At the DD-PBE0 on HSE06 geometries level, a vacancy of In in InGaZnO4 (space group P2/m) (Ga and Zn ordered in rows, charge -2, spin 1/2, on the In site with 6 O at a mean 2.19 Å, about Cs symmetry, nucleus: In with 6 O at 2.09 to 2.26 Å, 2.23 Å from the atom with the most spin, mean of 2 alike) shows a NQCC of ¹¹⁵In of 158 MHz and a site spin magnetisation (Voronoi-cell integration) of -0.005 electrons.
According to r2SCAN-D4/SMD//B3LYP-D4 with 12 explicit outer waters, the aqueous equilibrium [Ti(H2O)7]⁴⁺ + F⁻ ⇌ [TiF(H2O)5]³⁺ + 2 H2O (remark: the same calculation in ωB97M-V/SMD missed its lab check; the method's mean absolute error on like measurements is 1.9 log units) has a log10 of the association constant at 25 °C of 16.0.
According to PBEsol + Boltzmann transport with a constant mean free path, orthorhombic GaLu6Ni2 (space group Immm, no. 71) (r²SCAN geometry, a < b < c setting) (remark: not checked against measurements) has an orbital contribution to the transverse MR ratio (3-axis avg., B·λ = 100 T·nm) of 4.4 %, an orbital contribution to the transverse MR ratio (3-axis avg., B·λ = 1000 T·nm) of 95 %, an orbital magnetoresistance with field parallel to current (average of three axes, B times mean free path = 100 T nm) of 2.1 % and an orbital magnetoresistance with field parallel to current (average of three axes, B times mean free path = 1000 T nm) of 32 %.
At the HSE06-D3(BJ)//r2SCAN+rVV10 level, the reaction Mo(CO)6 → Mo(CO)5* + CO at a full inhibitor layer of butanoic acid (bound by nPrCOOH + OH* → C4H7O2* + H2O; 3.4 per nm²) on amorphous SiO2 with 4.1×10¹⁴ OH/cm² (A = 1.45 nm² per cell) (remark: not checked against measurements; one patch of a glass that a learned potential made; the slab has a lower form) shows a transition-state energy relative to the separated reactants of 0.99 eV, an activation barrier relative to the adsorbed state of 1.57 eV, an E_TS(inhibited) − E_TS(uninhibited), each at its best site of 0.74 eV, a reaction energy from the separated reactants to the adsorbed products of 0.57 eV and a reaction energy to the fully separated products, referenced to the separated reactants of 0.88 eV.
At the DFT-PBEsol level, a single silicon atom adsorbed on the Si/Zr-terminated (001) facet of ZrSi2 in the C49 structure (bulk-truncated surface) (remark: not checked against measurements; this ideal face wouldn't be stable in equilibrium) shows an E_form^eff (T = 300 °C, vs. bulk crystal at exact stoichiometry) of -0.66 eV.
At the harmonic transition-state theory on rev-vdW-DF2 level, the reaction iPr-amd* → CH3CH(CH3)NC(CH3)NC(CH3)CH3* + H* on Al/Ni-terminated NiAl(110) (iPr-amd: N,N'-diisopropylacetamidinate) (remark: this method missed its lab check on barriers) shows a log10(k_1/s⁻¹), forward step, T = 200 °C of 1.0, a log10(k_1/s⁻¹), forward step, T = 300 °C of 2.9, a log10(k_1/s⁻¹), forward step, T = 400 °C of 4.3 and a base-10 logarithm of the per-site reverse rate constant in s⁻¹ at 300 °C and unit coverages of 6.8.
According to RPBE + dilute-defect thermodynamics, an Al self-interstitial in cubic Al2Y (space group Fd-3m, no. 227) (in an interstitial hole (non-split), lowest formation energy among the sites found) (remark: not checked against measurements) has an Arrhenius formation energy at 300 °C at exact stoichiometry of 3.58 eV, an effective defect formation energy E_f,eff from the local Arrhenius slope of concentration at 300 °C, off-stoichiometric with 0.2 at.% excess Al of 3.04 eV and an effective defect formation energy E_f,eff from the local Arrhenius slope of concentration at 300 °C, off-stoichiometric with 0.2 at.% excess Y of 4.16 eV.
At the a collision-limit estimate on CCSD(T)//PBE0-D3(BJ) level, the gas-phase reaction [Sr(NMe2)2]2 → 2 Sr(NMe2)2 (remark: not checked against measurements) shows a maximum possible log10 k∞ at 200 °C, k∞ in s⁻¹ of -12.5, a maximum possible log10 k∞ at 300 °C, k∞ in s⁻¹ of -7.1 and a maximum possible log10 k∞ at 400 °C, k∞ in s⁻¹ of -3.2.
At the ωB97M-V//ωB97X-D3(BJ) level, the process e⁻ + NH2F → NHF⁻ + H (DEA, gas phase, product anion as loosely associated fragments) (remark: not checked against measurements) shows a reaction threshold energy from thermochemistry at 0 K of 2.62 eV.
According to r2SCAN-D4//ωB97X-D3(BJ), the gas-phase dissociation AlMe2(Me-amd) → AlMe2 + Me-amd (Me-amd: N,N'-dimethylacetamidinato) (remark: not checked against measurements) has a bond dissociation energy (BDE) at 0 K of 4.88 eV.
At the optB88-vdW//r2SCAN+rVV10 level, the reaction O-[C4H12NSi]* + Hf(MeCp)2Me2 → O-Hf(MeCp)2Me* + [C4H12NSi]Me (Hf(MeCp)2Me2 = dimethylbis(methylcyclopentadienyl)hafnium) at a full inhibitor layer of bis(dimethylamino)dimethylsilane (bound by SiMe2(NMe2)2 + H* → SiC4H12N* + C2H7N; 1.7 per nm²) on amorphous HfO2 with 6.7×10¹⁴ OH/cm² (A = 1.19 nm² per cell) (remark: not checked against measurements; from a constrained structure, not a true saddle; one patch of a glass that a learned potential made; other bonds change too) shows a transition-state energy relative to the separated reactants of 2.85 eV.
According to transition-state theory with Eckart tunneling on PBE0-D3(BJ)//ωB97X-D3(BJ), the reaction of HfI4 with N2H4 to form Hf(NH2NH)I3 and HI in the gas phase (remark: the same calculation in ωB97M-V missed its lab check on rates) has a decadic logarithm of the reaction rate constant in cm³ per molecule per second at 100 °C in the high-pressure limit of -11.9, a decadic logarithm of the reaction rate constant in cm³ per molecule per second at 200 °C in the high-pressure limit of -12.3, a decadic logarithm of the reaction rate constant in cm³ per molecule per second at 300 °C in the high-pressure limit of -12.5 and a decadic logarithm of the reaction rate constant in cm³ per molecule per second at 400 °C in the high-pressure limit of -12.6.